Computed values

A neutral zinc antisite on the magnesium site (ZnMg) (site 1 of 2) in Mg₅ZnO₆ [No. 155] (48-atom cell) was studied in LDA, where its theoretical max. energy gap near EF equals 2.431 eV and its theoretical HOMO-LUMO gap equals 2.431 eV.